formula & space group & system & method & remark & result \\
\hline
bond scission in Ta(NH$_{2}$)Cl$_{2}$* to give TaCl$_{2}$* and NH$_{2}$* on the N-terminated ε-TaN(10$\bar{1}$1) slab & - & - & harmonic transition-state theory on RPBE//rev-vdW-DF2 & - & log10 of the forward rate constant in s⁻¹ at 200 °C 6.4; log10 of the forward rate constant in s⁻¹ at 300 °C 7.6; log10 of the forward rate constant in s⁻¹ at 400 °C 8.5; log10 of the reverse rate constant in s⁻¹ at 300 °C, per site at unit coverages 4.5 \\
Al at the Σ5(001) twist GB in fcc Rh & - & dopant on Rh site, 2.77 dopant atoms/nm² & r2SCAN + Landauer transport & this method missed its lab check on pure metals' clean boundaries; may not be converged & ΔRA relative to the clean boundary 0.111 fΩ m²; specific resistance 0.509 fΩ m²; mean electron reflection probability 54.8 %; specific Landauer conductance (per unit area) 1.076 ×10¹⁵ S/m² \\
polar orthorhombic (Pca2_1) ZrO$_{2}$, Al on 3.12% of cation sites, Sc on 3.12% of cation sites, compensating O vacancies on 1.56% of O sites & - & cell and ions relaxed to zero stress, single Zr$_{30}$AlScO$_{63}$ SQS cell & HSE06 on r2SCAN+rVV10 geometries & not checked against measurements & theoretical band-gap energy (counting any defect levels) 5.09 eV \\
zincblende SiC & - & point defect $\mathrm{Hf_{C}}$ & DFT-r2SCAN & - & r$_{min}$(Hf–Si), charge state q = +4 2.38 Å; Hf off-site displacement, q = +4 1.11 Å; r$_{min}$(Hf–C), charge state q = +3 2.16 Å; Hf off-site displacement, q = +3 1.30 Å; r$_{min}$(Hf–C), charge state q = +2 2.16 Å; Hf off-site displacement, q = +2 1.32 Å \\
isolated system of one neutral copper atom and one neutral hafnium atom & - & lowest-energy electronic state found & scalar-relativistic r2SCAN & - & excitation energy from the lowest to the next electron configuration found at 0.4 Å 0.44 eV; excitation energy from the lowest to the next electron configuration found at 0.45 Å 0.35 eV; excitation energy from the lowest to the next electron configuration found at 0.5 Å 0.53 eV; excitation energy from the lowest to the next electron configuration found at 0.7 Å 0.56 eV; excitation energy from the lowest to the next electron configuration found at 0.8 Å 0.64 eV; excitation energy from the lowest to the next electron configuration found at 0.9 Å 0.83 eV \\
H–Ge(100)(2×1) with one Ge–H bond per dimer atom & - & Cl atom (in ClMoO2; bonded to Mo) of the adsorbed product of the step Ge-H* + MoO2Cl2 → Ge-MoO2Cl* + HCl, surface coverage 0.78 nm⁻² & r2SCAN ΔSCF on r2SCAN+rVV10 geometries & not checked against measurements; the product may have lower forms; less sure, as electrons probably drifted into a level that the hole pulls down & E$_{B}$(Cl 2p3/2) − E$_{B}$(Cl 2p3/2, Cl bonded to Mo in MoO$_{2}$Cl$_{2}$ gas) -2.75 eV; Cl 2p3/2 core-level shift minus its initial-state part, relative to Cl bonded to Mo in gas-phase MoO$_{2}$Cl$_{2}$ -2.04 eV \\
alpha-Al$_{2}$O$_{3}$ & R$\bar{3}$c & point defect $\mathrm{Be_{Al}}$, charge state -1, Be relaxed off-center & DFT-r2SCAN & - & distance r(Be–O) to the 3 nearest O atoms adjacent to Be or to its site before relaxation 1.63 Å; Be–O stretching force constant for the 3 nearest O atoms among the neighbors of Be and of its initial site 5.9 eV/Å²; Be–O distance (4th to 6th nearest O among the neighbors of Be and of its initial site) 2.47 Å; stretching constant k(Be–O) for the 4th–6th nearest O among atoms neighboring Be or its starting site -2.3 eV/Å² \\
amorphous InGaZnO$_{4}$ with an amorphous Al$_{2}$O$_{3}$ overlayer & - & Al atom (bonded to 4 O at 1.78 to 1.83 Å; 2.2 Å from the defect's centre; 1.2 Å into the amorphous Al2O3 from the interface) at an O vacancy (charge +2; 0.4 Å into the amorphous Al2O3 from the interface) in a stack & PBEsol ΔSCF on HSE06 geometries & atoms' shifts narrowly missed their lab check; one small model of the interface; includes a wider rearrangement of the stack; atoms move off their sites; the frozen core made Al's shifts 12% off in test molecules & ΔBE (Al 2p, same atom, with defect minus without) 0.40 eV; initial-state component of the Al 2p CLS vs. the same atom in the defect-free cell 0.43 eV; final-state component of the Al 2p CLS vs. the same atom in the defect-free cell -0.03 eV \\
an isolated pair of neutral K and Tl atoms & - & lowest electronic state found, spin-unrestricted & scalar-relativistic r2SCAN & - & expectation value of S² at a separation of 2.2 Å 2.01; expectation value of S² at a separation of 2.4 Å 2.01; expectation value of S² at a separation of 2.6 Å 2.01; expectation value of S² at a separation of 2.8 Å 2.01; expectation value of S² at a separation of 3 Å 2.01 \\
InGaZnO$_{4}$ (amorphous, low density, 5.53 g/cm³) & - & In atom (bonded to 5 O; 3.95 Å from the defect) at interstitial H (charge +1; as a hydroxyl; nearest metals Zn at 2.5 Å, Ga at 2.7 Å, In at 2.8 Å, Zn at 2.9 Å and Zn at 3.0 Å) & HSE06 on r2SCAN geometries & such values missed their lab check, which had only other elements; a learned potential made the glass & nuclear quadrupole interaction constant C_Q(¹¹⁵In) 319 MHz \\
the reaction TiCl4* + H* → TiCl3* + HCl* on Si-terminated C49-TiSi2(021) (axes a < c < b) & - & - & harmonic transition-state theory on RPBE//rev-vdW-DF2 & the path may rise further; only an estimate, as no saddle converged & 200 °C forward rate constant per site at unit coverages, log10(k/s⁻¹) 2.3; 300 °C forward rate constant per site at unit coverages, log10(k/s⁻¹) 4.2; 400 °C forward rate constant per site at unit coverages, log10(k/s⁻¹) 5.6 \\
NH$_{2}$/NH-terminated amorphous Si$_{3}$N$_{4}$ (4.3 NH$_{2}$/nm², 4.3 NH/nm²) & - & reaction [C5HF6O2]* + Hf(NMe2)4 → NMe2* + [C5HF6O2]Hf(NMe2)3 (Hf(NMe2)4 = tetrakis(dimethylamido)hafnium) at a full inhibitor layer of hexafluoroacetylacetone (enol) (bound by Hhfac + NH2* → C5HO2F6* + NH3; 1.7 per nm²), lateral cell area 1.16 nm², under 10 Pa of gas & transition-state theory on r2SCAN+rVV10 & not checked against measurements; its edge-sharing tetrahedra may be unusually reactive; one patch of a glass that a learned potential made; the slab has a lower form; with estimated vibrations & log₁₀ of the net reaction rate per surface site (s⁻¹) at 150 °C, side reactions ignored -22.3; log₁₀ of the net reaction rate per surface site (s⁻¹) at 250 °C, side reactions ignored -19.3; log₁₀ of the net reaction rate per surface site (s⁻¹) at 350 °C, side reactions ignored -17.3 \\
cyclo[C(CHCH$_{3}$)CHCH(O)CHCHCH]_ads → cyclo[C(CHCH$_{2}$)CHCH(O)CHCHCH]_ads + H_ads at the molybdenum (111) surface & - & - & harmonic transition-state theory on optB88-vdW//rev-vdW-DF2 & the same calculation in rev-vdW-DF2 missed its lab check on barriers & log10 of the forward rate constant in s⁻¹ at 200 °C 10.0; log10 of the forward rate constant in s⁻¹ at 300 °C 10.6; log10 of the forward rate constant in s⁻¹ at 400 °C 11.0; log10 of the reverse rate constant in s⁻¹ at 300 °C, per site at unit coverages 6.3 \\
zb-AlN:Lu with Lu on 33.3% of cation sites & - & cell and ions relaxed to zero stress, single Al$_{32}$Lu$_{16}$N$_{48}$ SQS cell & r2SCAN+rVV10 & - & ECN(Al) 4.0; mean Al bond length 1.919 Å; ECN(Lu) 4.0; mean Lu bond length 2.162 Å; ECN(N) 3.6; mean N bond length 1.965 Å \\
Ru at the coincidence interface of Cu(111) with two sheets of graphene & - & most stable site, one solute atom per 0.66 nm², matched at 12:13 surface cells, rotated by 16.1°, graphene strained by -1.5% and -1.5% & r2SCAN+rVV10 & an idealized interface, with no sites tried inside the graphene & d$_{min}$(Ru-Cu) at the Ru solute 2.51 Å; net Bader charge of the Ru solute -0.22 e; on-site moment of the Ru solute by Hirshfeld population analysis 0.00 μ_B; Ru solute Voronoi volume 11.6 Å3 \\
reaction Si2Cl6* → 2 SiCl3* on Si-terminated hexagonal MoSi2(10-11) & - & - & RPBE//rev-vdW-DF2 & not checked against measurements & ΔE$_{r}$ (each adsorbed species calculated separately) -0.30 eV \\